PBE0-D3(BJ)//ωB97X-D3(BJ) predicts that the gas-phase dissociative ionization e⁻ + Ti(OtBu)4 → Ti(OtBu)3 + OtBu⁺ (rearranged) + 2 e⁻ (remark: not checked against measurements) has a 0 K thermochemical threshold energy of 9.98 eV.